Computed values

## GaIn₂O₆Sc (space group R3)
r2SCAN meta-GGA results
volume: 11.8 Å³/atom

## AlN₄Sc₃ (space group R3̄m), (112̄0) surface plane, 7.8 Å slab
DFT-LDA results
remark: doubtful: it includes the strain energy of another functional's geometry
surface energy: 3.10 J/m2

## Al₃As₄In (space group Cm), (010) surface plane, 4.1 Å slab
HSE06@PBE results
calculated smallest direct gap: 2.678 eV

## GePdY (space group F4̄3m), (110) surface plane, 6.8 Å slab
DFT (PBE) results
density of states within about 0.2 eV of the Fermi level: 0.704 states/eV per atom

## HfScSi (space group P6₃/mmc)
PET-OMat-S (machine-learned potential) results
formation energy: -0.50 eV/atom

## AlAsInP (space group R3m), (112̄0) surface plane, 6.2 Å slab
DFT (PBE) results
ionization energy: 5.27 eV

## Ir₆Pt (space group Immm), Co incorporated on the Pt sublattice, 14.3% Co doping
DFT (PBEsol) results
remark: doubtful
net spin moment of the cell: 1.658 μB

## monoclinic nickel diphosphide, (001) surface plane, 12.1 Å slab
r2SCAN meta-GGA results
mean distance to the nearest neighbour: 2.177 Å
distance between the film's outermost nuclei: 11.00 Å
shortest distance between two atoms: 2.132 Å

## Ru (space group Fm-3m), (110) surface, 8.1 Å film
DFT (PBE) results
calculated band gap: 0.00 eV
measured: bulk Ru (phase not stated): band gap 0 eV (a metal, no gap)

## Al₂PSb (space group R3m), Si incorporated on the Sb sublattice, 1 of 7 replaced
DFT (PBE) results
substitution energy: 0.67 eV

## 1T-TiS2 (space group P-3m1), neutral Cu interstitial, 27-atom cell
optB86b-vdW results
remark: doubtful
density of states within about 0.4 eV of the Fermi level: 0.275 states/eV per atom

## Al₂I₃P₃Pt₄ (space group P3m1)
DFT (PBEsol) results
density: 8.836 g/cm³
mean distance to the nearest neighbour: 2.465 Å
lattice constant a: 7.235 Å
mean distance from Al to its 3 nearest neighbours: 2.559 Å

## chalcopyrite zinc silicon phosphide, (110) surface plane, 7.6 Å slab
r2SCAN meta-GGA results
surface energy: 0.97 J/m2

## cubic yttrium oxide, neutral Y vacancy (site 2 of 2), O-rich environment, 40 atoms per supercell
DFT (PBE) results
formation energy: 4.46 eV

## S₂TaTe₂W (space group Cm), isolated sheet, 1 monolayer
rev-vdW-DF2 results
remark: doubtful
work function: 5.72 eV

## Pb₂SSe (space group R3̄m), P incorporated on the S sublattice, 14.3% phosphorus-substituted, +1.5% equibiaxial strain in (0001) ∥ cubic {111}
DFT (PBEsol) results
lattice constant a: 4.308 Å
lattice constant c: 20.42 Å
mean distance from the doped site to its 6 nearest neighbours: 2.896 Å
change in volume per atom: -0.171 %

## N₂TiZr (space group P4/mmm), neutral O in an interstitial position, supercell of 32 atoms
DFT-LDA results
density of states within about 0.4 eV of the Fermi level: 0.406 states/eV per atom

## MoTe₄W (space group Pmn2₁), isolated sheet, 2-layer
DFT-LDA results
work function: 4.71 eV

## InGa2PAs2 (space group I-4m2), (100) surface, 6.1 Å film
DFT (PBEsol) results
surface energy: 0.71 J/m2

## Fe2P-type Pt2Ge (space group P-62m)
DFT-LDA results
density of states within about 0.4 eV of the Fermi level: 0.243 states/eV per atom

## FeNi3ZnAl3 (space group P4mm)
DFT (PBE) results
bulk modulus: 161 GPa

## zinc metastannate (ZnSnO₃) (space group C2/m), (001) surface plane, 17.6 Å slab
PBE+U results
electron affinity: 6.23 eV

## AlAs₂Ga (space group P3m1), (112̄0) surface plane, 4.0 Å slab
HSE06@PBE results
electron affinity: 3.44 eV

## gallium telluride (GaTe) (space group R3m), isolated sheet, 1 monolayer
DFT-LDA results
ionization energy: 5.52 eV
measured: GaTe (C2/m): ionisation energy 4.95 eV